compound	space group	case	method	remark	result	experimental value
MgZn15Be16Se32	I-4	-	B3LYP	-	formation energy -1.0 eV per atom	-
Sc2LiTe3	Immm	-	r²SCAN	-	shear modulus 33 GPa; Young's modulus 81 GPa	-
PrIrAl4Si2	P4/mmm	-	r²SCAN	-	formation energy -0.7 eV per atom	-
LaTl2Cl5	Pnma	-	HSE06	-	calculated band gap 4.7 eV	-
RhMg3La(11-1)	P21/m	-	r²SCAN	-	work function 2.7 eV	-
Sn2Ti3O10	Cmm2	-	an optimally tuned hybrid (PBE-based)	-	tuned share of exact exchange at short range 22.5 %; spread of the Wannier function that it's tuned on 1.04 Å²	-
Y3LaO6	Ia-3	start: r²SCAN	G₀W₀@r²SCAN	-	least direct gap by G0W0 from r2SCAN 6.00 eV; excess of the least direct gap over the band gap by G0W0 from r2SCAN 0.06 eV	-
PtCuGe24Si32P6	P1	-	r²SCAN	the magnetic order is undecided	largest atomic moment 0.08 μB; magnetisation 0.01 T	-
Zr4CaSe8	R-3m	-	r²SCAN+rVV10	-	net magnetic moment 0.0 μB per atom	-
Ir2Pd3	R-3m	-	r²SCAN	-	shear modulus 100 GPa; Young's modulus 264 GPa	-
monoclinic NiP2	C2/c	-	HSE06	-	calculated least direct gap 1.44 eV	band gap = 0.5 eV (monoclinic, polycrystal, thermal gap, extrapolated to 0 K, resistivity versus temperature)
In3SiCN3(010)	Pm	-	r²SCAN	-	surface energy 1.5 J/m²	-
ZnCd2O3	Imm2	-	HSE06 with spin-orbit coupling where it matters, at 300 K	-	density-of-states mass of the electrons in HSE06 0.18 mₑ	-
alpha-MnMoO4-type VCrO4	-	-	r²SCAN+U	-	capacity on filling it with Li 154 mAh/g	-
SnHgCuAgTe4	I-4	start: HSE06	GW (G₀W₀@HSE06)	-	calculated band gap 0.2 eV	-
Zn3Co	P63/mmc	-	r²SCAN	-	gain of a non-collinear order over the lowest collinear one 0.0 meV per magnetic atom; gain of a non-collinear order with the crystal held 0.0 meV per magnetic atom; gain of a non-coplanar order over the lowest flat or collinear one 0.0 meV per magnetic atom; gain of the lowest order found, collinear or not, over the try's own 0.0 meV per magnetic atom; net moment per magnetic atom with spins free to turn 0.00 μB; magnetisation with spins free to turn 0.00 T	-
K2Ni2C12O12·2H2O	P21/c	-	r²SCAN	the magnetic order is undecided	largest atomic moment 1.67 μB; magnetisation 0.13 T; lead of parallel spins over the best other order 0.0 meV per magnetic atom	-
Ba6PtTi5O18	P3m1	(11-20) surface	r²SCAN+rVV10	-	ionization potential 5.6 eV	-
La3Ge2Si2	C2/m	-	a search for other structures (r²SCAN, from learned potentials' guesses)	-	height above the crystal of the lowest other structure that a search finds 27 meV per atom	-
In5Rh2(31-1)	C2/m	-	r²SCAN	on (31−1), next to Rh	barrier to splitting adsorbed H2 in r2SCAN 0.00 eV; energy of H2's fragments side by side in r2SCAN -0.43 eV	-
Al31BiN32	P-43m	-	r²SCAN	-	net magnetic moment 0.0 μB per atom	-
Co4MnS8	C2/m	(20-1) surface	r²SCAN	-	surface energy 0.5 J/m²	-
Cu3In2GaSe6	C2	-	r²SCAN	-	volume 24 Å³ per atom	-
Ni(111)	-	-	r²SCAN	on (111)	barrier to splitting gaseous H2O in r2SCAN 0.55 eV; barrier to splitting adsorbed H2O in r2SCAN 0.92 eV; transition-state energy for splitting H2O in r2SCAN 0.55 eV; energy of H2O's fragments side by side in r2SCAN -0.81 eV	-